Simulation summary

r2SCAN+rVV10 predicts that Sc substituting for Cr (12-fold site) in Cr in Pm-3n (1 in 32) (remark: doubtful: it includes the strain energy of another functional's geometry) has an energy of substitution of 2.61 eV.
r²SCAN predicts that a Pt-for-Rh substitution (Pt$_{\mathrm{Rh}}$) (4-fold site) in hexagonal Rh$_6$YSi$_4$ in P-6m2, no. 187 (1 out of 18) has an energy of substitution of -0.11 eV.
MACE-MPA-0 (machine-learned potential) predicts that a Cr-for-vanadium substitution (Cr$_{\mathrm{V}}$) in L12 Pt$_3$V (1 out of 8) has an energy of substitution of 0.44 eV.
rSCAN gives a P-for-Si substitution (P$_{\mathrm{Si}}$) (site 8 of 10) in orthorhombic SnGeSi$_{10}$ in Pmm2, no. 25 (1 out of 20) (remark: doubtful: it includes the strain energy of another functional's geometry) an energy of substitution of 0.17 eV.